Calculated properties

ZrTiPbO2 in Cmcm by BEEF-vdW (remark: doubtful) → enthalpy of formation -1.90 eV/atom
ZrScRh10 in C2/m by LAK (remark: doubtful: it includes the strain energy of another functional's geometry) → enthalpy of formation -0.39 eV/atom
Cs4H4TeSSe2 in Cm by DFT-PBEsol → enthalpy of formation -0.69 eV/atom
CsNbF3 in Pm-3m by r2SCAN+D3(BJ) → enthalpy of formation -2.34 eV/atom
W5TaN6 in P3m1 by DFT-PBEsol → enthalpy of formation -0.29 eV/atom
Sr4SnTe5 in I4/mmm by DFT-PBEsol → enthalpy of formation -1.44 eV/atom
NaAsTe2 in R3m by DFT (r2SCAN) → enthalpy of formation -0.40 eV/atom
Rb2TeSOF4 in Cm by hybrid DFT (HSE06) (remark: doubtful: it includes the strain energy of another functional's geometry) → enthalpy of formation -1.89 eV/atom
ScRu2P2 in I4/mmm by PET-MAD-S 1.6 (machine-learned potential) → enthalpy of formation -1.07 eV/atom
copper metasilicate in Pmma by DFT (LDA) (remark: not the ground state; doubtful: it includes the strain energy of another functional's geometry) → enthalpy of formation -2.01 eV/atom
Li4HfS4 in I-42m by OFR2 → enthalpy of formation -1.42 eV/atom
PbSn2ZnSe2S2 in Cm by MACE-MPA-0 (machine-learned potential) → enthalpy of formation -0.50 eV/atom
ZrAuGa in C2/m by AM05 (remark: doubtful: it includes the strain energy of another functional's geometry) → enthalpy of formation -0.62 eV/atom
ordered GaSe1.75S0.25 in P1 by hybrid DFT (HSE06) → enthalpy of formation -0.52 eV/atom
fergusonite lutetium niobate in C2/c by SCAN+rVV10 (remark: doubtful: it includes the strain energy of another functional's geometry) → enthalpy of formation -3.54 eV/atom
Hg2Cd2Se3Te in P-4m2 by PET-OMat-S (machine-learned potential) → enthalpy of formation -0.39 eV/atom
MgSc3Pt2 in P4/mmm by DFT-PBEsol → enthalpy of formation -0.84 eV/atom
NbMoN2 in Pmc2_1 by DFT-PBEsol → enthalpy of formation -0.93 eV/atom
Hf2CuPd in Fm-3m by DFT (r2SCAN) → enthalpy of formation -0.33 eV/atom
Zr3PdAl3Ge2 in P-62m by DFT (r2SCAN) → enthalpy of formation -0.74 eV/atom
HfTeCl2 in R3m by PBEsol+D3(BJ)+SOC → enthalpy of formation -1.08 eV/atom
MgCd2Zn3S6 in P3m1 by DFT-PBEsol → enthalpy of formation -0.84 eV/atom
Mg2GaBiO6 in R3 by hybrid DFT (HSE06) → enthalpy of formation -1.90 eV/atom
Ba2AgAu4As3 in P-4m2 by PET-OMAD-S (machine-learned potential) → enthalpy of formation -0.49 eV/atom